Simulation summary

At the HSE06 level, substitutional P on the Se site (P_{Se}) in Ge₄SeTe₃ (Cm, #8) (site fraction 1/4) (remark: doubtful: it includes the strain energy of another functional's geometry) shows a substitutional energy of 1.06 eV. According to vdW-DF-cx, Se substituting for Sb in a sheet of GeSbTe3 (1 in 8) (remark: doubtful: it includes the strain energy of another functional's geometry) has a substitutional energy of 0.68 eV. At the r2SCAN level, substitutional P on the N site (P_{N}) (site 1 of 2) in CaSiN₂ (calcium silicon nitride) (Pna2₁, #33) (site fraction 1/16) shows a substitutional energy of 2.44 eV. At the MS-B86bl level, substitutional Zn on the Ge site (Zn_{Ge}) in Sc₄Ir₇Ge₆ (Im3̄m, #229) (site fraction 1/12) (remark: doubtful: it includes the strain energy of another functional's geometry) shows a substitutional energy of 1.17 eV. At the HSE06+D3(BJ) level, substitutional Pb on the Sb site (Pb_{Sb}) (site 2 of 2) in AuSb₄Te₇ (P3̄m1, #164) (site fraction 1/12) shows a substitutional energy of -0.41 eV. At the optB86b-vdW level, substitutional S on the O site (S_{O}) in antiperovskite Ba₃SnO (Pm3̄m, #221) (site fraction 1/8) (remark: doubtful: it includes the strain energy of another functional's geometry) shows a substitutional energy of 2.44 eV. At the WC level, Sc substituting for Ca in CaCuF5 (C2/c) (1 in 4) (remark: not the ground state; doubtful: it includes the strain energy of another functional's geometry) shows a substitutional energy of -3.48 eV. At the HSE06 level, V substituting for Ti (site 2 of 5) in HfTi5N4O6 (Cm) (1 in 15) shows a substitutional energy of 1.85 eV.